Calculated properties

formula	symmetry	case	theory	remark	result
MgO	Fm-3m	missing O atom (v_O), total magnetic moment 1 μB for q = +1 and 0 μB for q = 0	r2SCAN	-	mass-weighted structural difference ΔQ = (Σ mi ΔR_i²)^½ between charge states +1 and 0 1.28 amu^½ Å; largest single-atom relaxation between charge states +1 and 0 0.09 angstrom
ZB GaAs	-	Au interstitial (Au_i), net magnetization 1 μB (q = 0), 0 μB (q = -1), metastable geometry for q = -1	HSE06	one charge is never the lowest (negative U)	mass-weighted structural difference ΔQ = (Σ mi ΔR_i²)^½ between charge states 0 and -1 7.08 amu^½ Å; largest single-atom relaxation between charge states 0 and -1 0.46 angstrom
α-Al2O3	R-3c	Hf on Al's site next to interstitial H, net spin 1 μB at charge +1 and 0 μB at charge 0	HISS	one charge is never the lowest (negative U)	mass-weighted structural difference ΔQ = (Σ mi ΔR_i²)^½ between charge states +1 and 0 2.32 amu^½ Å; largest single-atom relaxation between charge states +1 and 0 0.23 angstrom
zinc-blende Si0.5Ge0.5	-	missing Si atom paired with a substitutional P impurity at the Si site (v_Si–P_Si), alloy with ordered site occupancy, spin-only moment 1 μ_B at charge state 0, 2 μ_B at charge state -1	HSE06	the spin is unsure; the same atoms are lower as another defect	mass-weighted structural difference ΔQ = (Σ mi ΔR_i²)^½ between charge states 0 and -1 3.88 amu^½ Å; largest single-atom relaxation between charge states 0 and -1 0.23 angstrom
monoclinic ZrO2	P21/c	substitutional N impurity at the O site (N_O), O site in a shell of 3 Zr, mean radius 2.09 Å, charge states +1 and 0 with net moments of 0 μB and 1 μB respectively	HISS	one charge is never the lowest (negative U)	mass-weighted structural difference ΔQ = (Σ mi ΔR_i²)^½ between charge states +1 and 0 5.46 amu^½ Å; largest single-atom relaxation between charge states +1 and 0 0.88 angstrom
zircon-type HfSiO4	-	substitutional Sb impurity at the Hf site (Sb_Hf), total magnetic moment 1 μB for q = -4 and 0 μB for q = -5	HSE06	one charge is never the lowest (negative U); it has rearranged away from the named sites; an unsure charge correction	mass-weighted structural difference ΔQ = (Σ mi ΔR_i²)^½ between charge states -4 and -5 3.08 amu^½ Å; largest single-atom relaxation between charge states -4 and -5 0.21 angstrom
wurtzite AlN	P63mc	Ti on Al's site next to interstitial H, net spin 0 μB at charge +2 and 1 μB at charge +1, in a metastable form at charge +2	DD-r²SCAN	one charge is never the lowest (negative U); the pair isn't bound at some charges	mass-weighted structural difference ΔQ = (Σ mi ΔR_i²)^½ between charge states +2 and +1 1.26 amu^½ Å; largest single-atom relaxation between charge states +2 and +1 0.11 angstrom
cubic diamond (C)	-	vanadium at a substitutional site, total magnetic moment 1 μB for q = 0 and 2 μB for q = -1	r2SCAN	-	mass-weighted structural difference ΔQ = (Σ mi ΔR_i²)^½ between charge states 0 and -1 0.23 amu^½ Å; largest single-atom relaxation between charge states 0 and -1 0.02 angstrom
beta-Ga2O3	-	missing O atom paired with a substitutional S impurity at the O site (v_O–S_O), first O site 3-coordinate by Ga, mean 1.91 Å, second O site 3-coordinate by Ga, mean 1.91 Å, spin-only moments 0 μB (charge +2) and 1 μB (charge +1), charge +2 in a higher-lying local minimum	HSE06	one charge is never the lowest (negative U)	mass-weighted structural difference ΔQ = (Σ mi ΔR_i²)^½ between charge states +2 and +1 7.17 amu^½ Å; largest single-atom relaxation between charge states +2 and +1 0.79 angstrom
interstitial C atom in the vicinity of the a-SiO2/a-InGaZnO4 interface	-	in a-InGaZnO4, 1.4 Å from interface 2, nearest neighbours 1 Ga + 2 O (q = +2) and 2 O + 1 Zn (q = 0)	HSE06	one site in one model; the glass itself may hold the carrier; includes a wider rearrangement of the stack; the defect moves or rebonds away from this site; not converged with the cell's size; this method missed its lab check; includes rebonding	mass-weighted atomic displacement on charge capture or emission, ΔQ (+2/0) 20.5 amu^½ Å
β-Si3N4	P63/m	Ti on Si's site next to a vacancy of N, on the N site with 3 Si neighbours at a mean 1.73 Å, net spin 1 μB at charge 0 and 0 μB at charge -1	HISS	-	mass-weighted structural difference ΔQ = (Σ mi ΔR_i²)^½ between charge states 0 and -1 2.02 amu^½ Å; largest single-atom relaxation between charge states 0 and -1 0.19 angstrom
wurtzite GaN	-	missing Ga atom paired with a substitutional O impurity at the N site (v_Ga–O_N), total magnetic moment 1 μB for q = +1 and 2 μB for q = 0	HISS	the spin is unsure; may be a broken-symmetry spin state	mass-weighted structural difference ΔQ = (Σ mi ΔR_i²)^½ between charge states +1 and 0 1.91 amu^½ Å; largest single-atom relaxation between charge states +1 and 0 0.16 angstrom
3C-GaP	-	substitutional Ni impurity at the Ga site (Ni_Ga), total magnetic moment 2 μB for q = -1 and 1 μB for q = -2	HISS	-	mass-weighted structural difference ΔQ = (Σ mi ΔR_i²)^½ between charge states -1 and -2 1.73 amu^½ Å; largest single-atom relaxation between charge states -1 and -2 0.12 angstrom
ordered Hf0.5Zr0.5O2	Pc	H interstitial paired with a substitutional W impurity at the Hf site (H_i–W_Hf), net magnetization 1 μB (q = -2), 0 μB (q = -3), metastable geometry for q = -3	DD-r²SCAN	-	mass-weighted structural difference ΔQ = (Σ mi ΔR_i²)^½ between charge states -2 and -3 2.40 amu^½ Å; largest single-atom relaxation between charge states -2 and -3 0.13 angstrom
sinoite (Si2N2O)	-	N-on-O antisite defect (N_O), net magnetization 2 μB (q = +1), 1 μB (q = 0), metastable geometry for q = 0	HISS	-	mass-weighted structural difference ΔQ = (Σ mi ΔR_i²)^½ between charge states +1 and 0 1.68 amu^½ Å; largest single-atom relaxation between charge states +1 and 0 0.26 angstrom
an O vacancy near the interface of HfO2/SiO2 on Si(001) (model 2)	-	1.0 Å into the amorphous SiO2 from interface 3, the second interface of SiO2 with HfO2, at a site bonded to 2 Si	HSE06	one site in one model; one charge is only metastable; this method missed its lab check; includes rebonding	mass-weighted atomic displacement on charge capture or emission, ΔQ (+1/0) 24.8 amu^½ Å
4H-SiC	-	missing Si atom paired with a substitutional As impurity at the Si site (v_Si–As_Si), one Si(h) and one Si(k) site, total magnetic moment 3 μB in charge state 0 and 2 μB in charge state -1, metastable configuration for charge -1	r2SCAN	the same atoms are lower as another defect; the spin is unsure	mass-weighted structural difference ΔQ = (Σ mi ΔR_i²)^½ between charge states 0 and -1 0.73 amu^½ Å; largest single-atom relaxation between charge states 0 and -1 0.06 angstrom
α-quartz SiO2	-	Li interstitial paired with a substitutional C impurity at the O site (Li_i–C_O), net magnetization 2 μB (q = +1), 1 μB (q = 0), metastable geometry for q = 0	r2SCAN	the pair isn't bound at some charges	mass-weighted structural difference ΔQ = (Σ mi ΔR_i²)^½ between charge states +1 and 0 1.83 amu^½ Å; largest single-atom relaxation between charge states +1 and 0 0.23 angstrom
zircon (ZrSiO4)	-	substitutional N impurity at the O site (N_O), total magnetic moment 1 μB for q = +4 and 2 μB for q = +3	HISS	it has rearranged away from the named sites; the same atoms are lower as another defect; one charge is never the lowest (negative U)	mass-weighted structural difference ΔQ = (Σ mi ΔR_i²)^½ between charge states +4 and +3 9.68 amu^½ Å; largest single-atom relaxation between charge states +4 and +3 1.24 angstrom
CuAu-type In0.5Ga0.5As	-	As-on-Ga antisite defect (As_Ga), total magnetic moment 1 μB for q = +1 and 0 μB for q = 0	r2SCAN	one charge would lose its carrier to a band	mass-weighted structural difference ΔQ = (Σ mi ΔR_i²)^½ between charge states +1 and 0 2.06 amu^½ Å; largest single-atom relaxation between charge states +1 and 0 0.09 angstrom
monoclinic HfO2	-	substitutional Lu impurity at the Hf site paired with a substitutional F impurity at the O site (Lu_Hf–F_O), O site in a shell of 3 Hf, mean radius 2.08 Å, charge states +1 and 0 with net moments of 1 μB and 0 μB respectively	DD-r²SCAN	-	mass-weighted structural difference ΔQ = (Σ mi ΔR_i²)^½ between charge states +1 and 0 3.53 amu^½ Å; largest single-atom relaxation between charge states +1 and 0 0.17 angstrom